Calculated properties

crystal & space group & case & method & result \\
\hline
VO$_2$(M1) & P2$_1$/c, #14 & 2p3/2 core orbital of vanadium & HSE & E$_B$ measured from E$_{VBM}$ 512.65 eV \\
zircon (ZrSiO$_4$) & - & 3d core orbital of zirconium, reference: zirconium, in space group 194 & r²SCAN & E$_B$ measured from E$_{VBM}$ 180.12 eV; core-level binding energy shift 1.32 eV; ΔBE (initial-state contribution) -1.01 eV; relaxation contribution to the binding energy shift 2.32 eV \\
sodalite-type Ca$_4$Al$_6$O$_{13}$ & - & 2p3/2 core orbital of aluminum & HSE & E$_B$ measured from E$_{VBM}$ 70.08 eV \\
Mg$_3$CdTe$_4$ & P-43m, #215 & 3d core orbital of tellurium, reference: NiTe2, in space group 164 & r²SCAN & E$_B$ measured from E$_{VBM}$ 571.60 eV; core-level binding energy shift -1.02 eV; ΔBE (initial-state contribution) -2.32 eV; relaxation contribution to the binding energy shift 1.30 eV \\
GaAl$_3$O$_6$ & P-1, #2 & 2p3/2 core orbital of aluminum & HSE & E$_B$ measured from E$_{VBM}$ 71.23 eV \\
Ca$_2$BiF & P2$_1$/c, #14 & 4f core orbital of bismuth, reference: bismuth, in space group 166 & r²SCAN & E$_B$ measured from E$_{VBM}$ 155.80 eV; core-level binding energy shift -1.20 eV; ΔBE (initial-state contribution) -1.61 eV; relaxation contribution to the binding energy shift 0.41 eV \\
SrAl$_{12}$O$_{19}$ & P6$_3$/mmc, #194 & 2p3/2 core orbital of aluminum & HSE & E$_B$ measured from E$_{VBM}$ 71.51 eV \\
Ir$_2$S$_3$ & Pbcn, #60 & 4f7/2 core orbital of iridium & HSE & E$_B$ measured from E$_{VBM}$ 60.09 eV \\
Al$_4$Sb$_3$As & P-43m, #215 & 3d5/2 core orbital of antimony & HSE & E$_B$ measured from E$_{VBM}$ 524.48 eV \\
La$_3$Si$_6$N$_{11}$ & P4bm, #100 & 2p core orbital of silicon, reference: silicon, in space group 227 & r²SCAN & E$_B$ measured from E$_{VBM}$ 99.69 eV; core-level binding energy shift 0.90 eV; ΔBE (initial-state contribution) -0.42 eV; relaxation contribution to the binding energy shift 1.32 eV \\
orthorhombic CaVO$_3$ & Pnma, #62 & 2p3/2 core orbital of calcium & HSE & E$_B$ measured from E$_{VBM}$ 343.53 eV \\
InGaO$_3$ II & - & 2p core orbital of gallium, reference: gallium, in space group 64 & r²SCAN & E$_B$ measured from E$_{VBM}$ 1115.40 eV; core-level binding energy shift -1.00 eV; ΔBE (initial-state contribution) -3.11 eV; relaxation contribution to the binding energy shift 2.11 eV \\
SrZrO$_3$ & Pnma, #62 & 3d core orbital of zirconium, reference: zirconium, in space group 194 & r²SCAN & E$_B$ measured from E$_{VBM}$ 178.95 eV; core-level binding energy shift 0.15 eV; ΔBE (initial-state contribution) -2.07 eV; relaxation contribution to the binding energy shift 2.22 eV \\
Bi2GeTe4 & R-3m & Ge 3d core level, reference: germanium, in space group 227 & r²SCAN & E$_B$ measured from E$_{VBM}$ 29.64 eV; core-level binding energy shift 0.28 eV; ΔBE (initial-state contribution) 0.30 eV; relaxation contribution to the binding energy shift -0.02 eV \\
grattarolaite (Fe3O3(PO4)) & R3m & P 2p core level, reference: CoP, in space group 62 & r²SCAN & E$_B$ measured from E$_{VBM}$ 131.20 eV; core-level binding energy shift 1.70 eV; ΔBE (initial-state contribution) -0.45 eV; relaxation contribution to the binding energy shift 2.15 eV \\
Ga2GeO5 & Pnnm & Ge 3d core level, reference: germanium, in space group 227 & r²SCAN & E$_B$ measured from E$_{VBM}$ 28.84 eV; core-level binding energy shift -0.52 eV; ΔBE (initial-state contribution) -1.79 eV; relaxation contribution to the binding energy shift 1.27 eV \\